First-principles data

Task: estimate the r²SCAN result for AgTi2P3O12 (space group R-3c).
Answer: self-trapping energy EST for electrons 0.67 eV and separation between the self-trapped electron level and the bottom of the conduction band 1.48 eV

Q: What does r²SCAN give for RbAlW2O8 (space group P-3m1)?
A: The self-trapping energy EST for electrons is 1.01 eV, the separation between the self-trapped electron level and the bottom of the conduction band is 2.46 eV and the W-centered electron polaron level depth is 2.46 eV.

Task: estimate the r²SCAN result for InLa3O6 (space group R-3).
Answer: self-trapping energy EST for electrons 0.46 eV, separation between the self-trapped electron level and the bottom of the conduction band 1.99 eV and self-trapping energy EST of an electron polaron on a metal or metalloid atom 0.46 eV

Q: What does r2SCAN+rVV10 give for GaNbSi22O48 (space group C2)?
A: The self-trapping energy EST for electrons is 1.05 eV and the separation between the self-trapped electron level and the bottom of the conduction band is 2.11 eV.

Task: estimate the r²SCAN result for titanite (TiCaSiO5) (space group C2/c).
Answer: self-trapping energy EST for electrons 0.58 eV, separation between the self-trapped electron level and the bottom of the conduction band 1.51 eV and Ti-centered electron polaron level depth 1.51 eV

Task: estimate the r²SCAN result for LN-type TiZnO3.
Answer: self-trapping energy EST for electrons 0.45 eV and separation between the self-trapped electron level and the bottom of the conduction band 1.20 eV

Q: What does r²SCAN give for Zn8B12O25 (space group P-43m)?
A: The self-trapping energy EST for electrons is 0.93 eV, the separation between the self-trapped electron level and the bottom of the conduction band is 1.96 eV and the Zn-centered electron polaron level depth is 1.96 eV.

Q: What does r²SCAN give for NbCd2SbO7 (space group Imma) (remark: no self-trapped carrier was found)?
A: The self-trapping energy EST for electrons is 0.00 eV.